transition-state theory on optB88-vdW//r²SCAN+rVV10 predicts that the reaction [C2H3O2]* + Hf(NO3)4 → NO3* + [C2H3O2]Hf(NO3)3* at a full inhibitor layer of acetic acid (bound by AcOH + OH* → C2H3O2* + H2O; 6.7 per nm²), less one molecule per cell, on amorphous HfO2 with 6.7 OH/nm² (10 Pa gas pressure, 1.19 nm² cell) (remark: not checked against measurements; from a constrained structure, not a true saddle; one patch of a glass that a learned potential made; the product can fall back, so it assumes a further step that takes 1 s; with estimated vibrations) has a log10 of the net rate per site in s⁻¹ at 150 °C, for this reaction in the absence of competing ones of -11.0, a log10 of the net rate per site in s⁻¹ at 250 °C, for this reaction in the absence of competing ones of -10.4 and a log10 of the net rate per site in s⁻¹ at 350 °C, for this reaction in the absence of competing ones of -11.3.
transition-state theory on optB88-vdW//r²SCAN+rVV10 predicts that the reaction Hf(NMe2)4 → Hf(NMe2)3* + NMe2* (Hf(NMe2)4 = tetrakis(dimethylamido)hafnium) at a full inhibitor layer of (3-aminopropyl)triethoxysilane (bound by APTES → SiC7H18NO2* + C2H5O*; 1.3 per nm²) on W(110) (clean surface) (10 Pa gas pressure, 1.48 nm² cell) (remark: not checked against measurements; a product has no bond to the surface, and might desorb; an unconfirmed saddle; its electronic state is in doubt; the product can fall back, so it assumes a further step that takes 1 s; the reference layer relaxed to a lower form; with estimated vibrations) has a log10 of the net rate per site in s⁻¹ at 150 °C, for this reaction in the absence of competing ones of -31.2, a log10 of the net rate per site in s⁻¹ at 250 °C, for this reaction in the absence of competing ones of -26.6 and a log10 of the net rate per site in s⁻¹ at 350 °C, for this reaction in the absence of competing ones of -24.5.
transition-state theory on rev-vdW-DF2//r²SCAN+rVV10 gives the reaction Ru(EtCp)2 → C14H17Ru* + H* (by C-H scission; Ru(EtCp)2 = bis(ethylcyclopentadienyl)ruthenium) at a full inhibitor layer of 1,2,4-triazole (bound by triazole → C2H2N3* + ½ H2; 5.4 per nm²) on Cu(111) (clean surface) (10 Pa gas pressure, 1.48 nm² cell) (remark: not checked against measurements; a lower path may exist; assumes that the H is carried off; the inhibitors move aside, over an unknown barrier; with estimated vibrations) a log10 of the net rate per site in s⁻¹ at 150 °C, for this reaction in the absence of competing ones of -16.2, a log10 of the net rate per site in s⁻¹ at 250 °C, for this reaction in the absence of competing ones of -13.2 and a log10 of the net rate per site in s⁻¹ at 350 °C, for this reaction in the absence of competing ones of -11.2.
transition-state theory on r²SCAN+rVV10 predicts that the reaction Ru(acac)2(CO)2 → C12H13O6Ru* + H* (by C-H scission, with the H going to the surface's N; Ru(acac)2(CO)2 = bis(acetylacetonato)dicarbonylruthenium) on bare TiN(100) (1.78 nm² cell, gas at 10 Pa) (remark: this method missed its lab check on sticking probabilities; the adsorbed molecule has a nearly broken bond; the product can fall back, so it assumes a further step that takes 1 s) has a log10 of the net rate per site in s⁻¹ at 150 °C, for this reaction in the absence of competing ones of -10.6, a log10 of the net rate per site in s⁻¹ at 250 °C, for this reaction in the absence of competing ones of -9.1, a log10 of the net rate per site in s⁻¹ at 350 °C, for this reaction in the absence of competing ones of -8.1 and a log10 of the net rate per site in s⁻¹ at 450 °C, for this reaction in the absence of competing ones of -7.3.
transition-state theory on rev-vdW-DF2//r²SCAN+rVV10 gives the reaction O-H* + Ru(tmm)(CO)3 → O-Ru(CO)3(tmm·H)* (Ru(tmm)(CO)3 = tricarbonyl(trimethylenemethane)ruthenium) at a full inhibitor layer of phenol (bound by phenol + OH* → C6H5O* + H2O; 4.1 per nm²), less one molecule per cell, on amorphous SiO2 with 4.1 OH per nm² (1.45 nm² cell, gas at 10 Pa) (remark: not checked against measurements; from a constrained structure, not a true saddle; one patch of a glass that a learned potential made; the product can fall back, so it assumes a further step that takes 1 s; the slab has a lower form; with estimated vibrations) a log10 of the net rate per site in s⁻¹ at 150 °C, for this reaction in the absence of competing ones of -32.8, a log10 of the net rate per site in s⁻¹ at 250 °C, for this reaction in the absence of competing ones of -29.3 and a log10 of the net rate per site in s⁻¹ at 350 °C, for this reaction in the absence of competing ones of -26.9.
transition-state theory on HSE06-D3(BJ)//r²SCAN+rVV10 gives the reaction Ru(EtCp)* + H2 → RuH* + EtCpH on β-Si3N4(0001) with 6.0 OH and 6.0 NH per nm², carrying the product of O-H* + Ru(EtCp)(NC4H4) → O-Ru(EtCp)* + pyrrole (1.50 nm² cell, gas at 10 Pa) (remark: not checked against measurements; a spin crossing wasn't calculated; other bonds change too; the saddle may be that of another motion; the slab has a lower form; with estimated vibrations) a log10 of the net rate per site in s⁻¹ at 150 °C, for this reaction in the absence of competing ones of -44.3, a log10 of the net rate per site in s⁻¹ at 250 °C, for this reaction in the absence of competing ones of -35.3, a log10 of the net rate per site in s⁻¹ at 350 °C, for this reaction in the absence of competing ones of -29.2 and a log10 of the net rate per site in s⁻¹ at 450 °C, for this reaction in the absence of competing ones of -24.8.
transition-state theory on r²SCAN+rVV10 predicts that the reaction Cl* + MoOCl4 → MoOCl5* (bound by one of its O in the place of that Cl) on Si(100)-(2×1), with one Cl on each dimer atom (1.18 nm² cell, gas at 10 Pa) (remark: this method missed its lab check on sticking probabilities; the product can fall back, so it assumes a further step that takes 1 s; with estimated vibrations) has a log10 of the net rate per site in s⁻¹ at 150 °C, for this reaction in the absence of competing ones of -13.0, a log10 of the net rate per site in s⁻¹ at 250 °C, for this reaction in the absence of competing ones of -12.9, a log10 of the net rate per site in s⁻¹ at 350 °C, for this reaction in the absence of competing ones of -12.9 and a log10 of the net rate per site in s⁻¹ at 450 °C, for this reaction in the absence of competing ones of -12.8.
transition-state theory on optB88-vdW//r²SCAN+rVV10 gives the reaction HfCl4 → HfCl3* + Cl* at a full inhibitor layer of butanethiol (bound by BuSH → C4H9S* + ½ H2; 5.7 per nm²), less one molecule per cell, on ruthenium (0001) surface with an ordered (2×2) oxygen adlayer in hcp hollows at 1/4 monolayer coverage (10 Pa gas pressure, 1.76 nm² cell) (remark: not checked against measurements; from a constrained structure, not a true saddle; the inhibitors move aside, over an unknown barrier; the product can fall back, so it assumes a further step that takes 1 s; the reference layer relaxed to a lower form; the top may be a constrained point on the way into the layer; with estimated vibrations) a log10 of the net rate per site in s⁻¹ at 150 °C, for this reaction in the absence of competing ones of -9.2, a log10 of the net rate per site in s⁻¹ at 250 °C, for this reaction in the absence of competing ones of -10.0 and a log10 of the net rate per site in s⁻¹ at 350 °C, for this reaction in the absence of competing ones of -10.5.
transition-state theory on optB88-vdW//r²SCAN+rVV10 predicts that the reaction MoF6 → MoF5* + F* at a full inhibitor layer of butylphosphonic acid (bound by BuPO3H2 + OH* → PC4H10O3* + H2O; 5.4 per nm²) on amorphous Al2O3 with 7.2 OH/nm² (10 Pa gas pressure, 1.11 nm² cell) (remark: not checked against measurements; from a constrained structure, not a true saddle; one patch of a glass that a learned potential made; the final products' energy is unknown; the reference layer relaxed to a lower form; the slab has a lower form; with estimated vibrations) has a log10 of the net rate per site in s⁻¹ at 250 °C, for this reaction in the absence of competing ones of -54.5, a log10 of the net rate per site in s⁻¹ at 400 °C, for this reaction in the absence of competing ones of -42.6 and a log10 of the net rate per site in s⁻¹ at 550 °C, for this reaction in the absence of competing ones of -35.1.
transition-state theory on optB88-vdW//r²SCAN+rVV10 predicts that the reaction O-H* + Ru(PhEt)(Et-chd) → O-Ru(Et-chd)(PhEt·H)* (Ru(PhEt)(Et-chd) = (1-ethyl-1,4-cyclohexadiene)(ethylbenzene)ruthenium) on OH/4H-SiC(0001) (one OH on every first-layer Si) (10 Pa gas pressure, 0.98 nm² cell) (remark: r2SCAN+rVV10 missed its lab check on sticking probabilities; a lower path may exist; crowded by its periodic images; on the hexagonally stacked one of this polytype's two terraces; the product can fall back, so it assumes a further step that takes 1 s; with estimated vibrations) has a log10 of the net rate per site in s⁻¹ at 150 °C, for this reaction in the absence of competing ones of -21.0, a log10 of the net rate per site in s⁻¹ at 250 °C, for this reaction in the absence of competing ones of -19.9, a log10 of the net rate per site in s⁻¹ at 350 °C, for this reaction in the absence of competing ones of -19.1 and a log10 of the net rate per site in s⁻¹ at 450 °C, for this reaction in the absence of competing ones of -18.6.
transition-state theory on optB88-vdW//r²SCAN+rVV10 predicts that the reaction MoCl5 → MoCl4* + Cl* at a full inhibitor layer of benzoic acid (bound by PhCOOH → C7H5O2* + ½ H2; 2.0 per nm²) on Mo(110) (clean surface) (10 Pa gas pressure, 1.54 nm² cell) (remark: not checked against measurements; the product can fall back, so it assumes a further step that takes 1 s; with estimated vibrations) has a log10 of the net rate per site in s⁻¹ at 250 °C, for this reaction in the absence of competing ones of -4.7, a log10 of the net rate per site in s⁻¹ at 400 °C, for this reaction in the absence of competing ones of -3.7 and a log10 of the net rate per site in s⁻¹ at 550 °C, for this reaction in the absence of competing ones of -4.7.